Computed values

[r2SCAN+SOC] B2 WMo [No. 221], substitutional vanadium on the W site, 1-in-16 replacement: electronic density of states near the Fermi level (within about 0.4 eV) = 0.490 states/eV per atom
[vdW-DF-cx] Y-Ag compound YAg [No. 221], neutral V_Y, 32-atom supercell: electronic density of states near the Fermi level (within about 0.4 eV) = 0.804 states/eV per atom
[OFR2] Y-Pt-In compound Y₄PtIn₃ [No. 123], Au_Pt, 1-in-4 replacement: electronic density of states near the Fermi level (within about 0.4 eV) = 0.606 states/eV per atom
[DFT-PBEsol] Ni-Au-Cu-Zn compound NiAuCu₂Zn₄ [No. 166], neutral V_Zn (next to 3 Au, 4 Cu, 1 Ni and 6 Zn), 32-atom supercell: electronic density of states near the Fermi level (within about 0.4 eV) = 0.323 states/eV per atom
[r2SCAN+SOC] cobalt selenide CoSe [No. 160], P_Se, 1-in-15 replacement: electronic density of states near the Fermi level (within about 0.4 eV) = 0.677 states/eV per atom
[DFT-PBEsol] Sc4MgZnGa2 [P4/mmm]: electronic density of states near the Fermi level (within about 0.4 eV) = 0.667 states/eV per atom, enthalpy of mixing ΔH_mix from the Fm3̄m end members Sc₂ZnGa and Sc₂MgGa = -0.655 meV per atom
[DFT-r2SCAN] Ni-In compound Ni₃In [No. 194], Si_In, 1-in-6 replacement: electronic density of states near the Fermi level (within about 0.4 eV) = 0.857 states/eV per atom, spin polarization ratio near the Fermi energy = -36.08 %, maximum local spin moment = 0.256 μB
[r2SCAN-L] Lu-Cu-In compound LuCuIn [No. 157], Zr_Lu, 1-in-9 replacement: electronic density of states near the Fermi level (within about 0.4 eV) = 0.397 states/eV per atom
[r2SCAN+rVV10] hafnium rhenium telluride Hf₁₃Re₂Te₁₀ [No. 79], dopants on mutually distant sites: electronic density of states near the Fermi level (within about 0.4 eV) = 0.403 states/eV per atom
[DFT-r2SCAN] barium lithium osmium oxide Ba₂LiOsO₆ [No. 225], S_O, 4.17% S substitution: electronic density of states near the Fermi level (within about 0.4 eV) = 0.507 states/eV per atom
[DFT-HSE06] scandium phosphide Sc₇P₃ [No. 186]: electronic density of states near the Fermi level (within about 0.4 eV) = 0.602 states/eV per atom
[r2SCAN+SOC] Y-Sc-Ag compound YScAg₄ [No. 123], Zr_Y, 1-in-4 replacement: electronic density of states near the Fermi level (within about 0.4 eV) = 0.395 states/eV per atom
[DFT-HSE06] Ti3Cu2Al [P4/mmm], neutral Ti-on-Al antisite, 24-atom cell: electronic density of states near the Fermi level (within about 0.4 eV) = 0.776 states/eV per atom
[DFT-HSE06] Ca-Y-Pt compound Ca₂YPt₉ [No. 12], Sc_Ca, 1-in-6 replacement: electronic density of states near the Fermi level (within about 0.4 eV) = 0.509 states/eV per atom
[BEEF-vdW] strontium ruthenium oxide SrRuO₃ [No. 167], neutral V_Ru, 30-atom supercell: electronic density of states near the Fermi level (within about 0.4 eV) = 0.818 states/eV per atom, total spin moment per cell = 0.000 μB, maximum local spin moment = 0.001 μB
[DFT-HSE06] La-Ag-Cu compound LaAg₈Cu₄ [No. 12], Pt_Ag (14-fold site), 1-in-16 replacement: electronic density of states near the Fermi level (within about 0.4 eV) = 0.279 states/eV per atom